First-principles data

PET-OMat-S+D3(BJ) (machine-learned potential) run on ordered Ge1.5Si1.5N4 [Imm2, #44], substitutional Al on the Si site (6-fold site), substitution level 1/6 finished: substitutional energy = 0.92 eV
rVV10 run on TaMoS2Se2 [P3m1, #156], substitutional P on the Se site (next to 3 Mo), substitution level 1/8 finished: substitutional energy = 1.13 eV
r2SCAN+rVV10 run on WSeTe [P6_3mc, #186], substitutional Sb on the Se site, substitution level 1/8 (remark: doubtful: it includes the strain energy of another functional's geometry) finished: substitutional energy = 2.11 eV
LDA run on indium gallium magnesium oxide InGaMgO4 [R3m, #160], substitutional Sb on the Mg site, substitution level 1/4 (remark: doubtful: it includes the strain energy of another functional's geometry) finished: substitutional energy = 5.85 eV
GGA-PBE run on zinc-blende InSb [F-43m], Cd substituting for In, 1 in 16 finished: substitutional energy = 0.36 eV
GGA-PBEsol run on Zn6S5Se [P3m1], Br substituting for S (site 5 of 5), 1 in 20 finished: substitutional energy = 1.87 eV
r²SCAN run on ordered In0.5Ga0.5Te [R-3m, #166], substitutional Zn on the In site, substitution level 1/7 (remark: doubtful: it includes the strain energy of another functional's geometry) finished: substitutional energy = 0.26 eV
r²SCAN run on AlBN2 [P3m1, #156], substitutional Pb on the Al site, substitution level 1/9 (remark: doubtful: it includes the strain energy of another functional's geometry) finished: substitutional energy = 9.44 eV
GGA-PBE run on C11b molybdenum digermanide, substitutional Bi on the Ge site, substitution level 1/18 finished: substitutional energy = 2.12 eV
SevenNet-l3i5 (machine-learned potential) run on Na2NBr [P-6m2, #187], substitutional O on the N site, substitution level 1/8 finished: substitutional energy = -1.79 eV
PBE+D3(BJ) run on Ti2N2ClBr [Pmm2], Te substituting for Br, 1 in 4 finished: substitutional energy = 2.59 eV
PET-OMAD-S (machine-learned potential) run on GeSi4C [P3m1], As substituting for Ge, 1 in 4 finished: substitutional energy = 0.28 eV
SevenNet-l3i5 (machine-learned potential) run on Ti3CN2 [P-3m1, #164], substitutional S on the N site, substitution level 1/8 finished: substitutional energy = 1.98 eV
PET-OMat-S (machine-learned potential) run on tantalum niobium nitride TaNb2N3 [P-6m2, #187], substitutional Sb on the Nb site, substitution level 1/8 finished: substitutional energy = 5.48 eV
GGA-PBE run on PtNi3Ge2Si2 [Amm2, #38], substitutional Al on the Ni site (10-fold site), substitution level 1/12 finished: substitutional energy = 1.71 eV
SevenNet-l3i5 (machine-learned potential) run on silica [R32, #155], substitutional Bi on the Si site, substitution level 1/9 finished: substitutional energy = 6.88 eV